First-principles data

Task: estimate the PW91 result for tetragonal HfWZn$_{6}$ (space group P4/mmm).
Answer: N(E) within ~0.2 eV of E$_{F}$ 0.283 states/eV per atom

Task: estimate the PET-OMat-S (machine-learned potential) result for trigonal MgCdNF (space group P3m1) (+3% biaxial strain parallel to (0001), zero out-of-plane strain).
Answer: softest optical mode frequency at q = 0 (negative if unstable) 69.76 cm^-1

Task: estimate the DFT-PBE result for IrCo3 (space group Cmc21).
Answer: largest Co–ligand distance in the first coordination shell 2.602 angstrom

Task: estimate the DFT (r2SCAN) result for marcasite-type RuP$_{2}$ (+3% strain along [100], no Poisson relaxation).
Answer: softest optical mode frequency at q = 0 (negative if unstable) 185.2 cm^-1

Q: What does DFT-PBEsol give for orthorhombic In$_{3}$GaP$_{4}$ (space group Amm2) (C2-ordered)?
A: The relative energy E$_{rel}$ (reference: Amm2 ordering) is -0.016 meV/atom.

Task: estimate the DFT-PBEsol result for Ga4AlP5 (space group Cm) (remark: doubtful: it includes the strain energy of another functional's geometry).
Answer: formation energy -0.47 eV per atom

Q: What does DFT (r2SCAN) give for orthorhombic Fe$_{2}$PtNi$_{5}$ (space group Pmmm)?
A: The magnetization M is 1.34 μB per atom.

Task: estimate the DFT-PBEsol result for trigonal Sn$_{5}$SiGe$_{6}$ (space group P3m1) (ε$_{biax}$ = -3% in the (11$\bar{2}$0) plane).
Answer: average volume per atom 26.2 Å³ per atom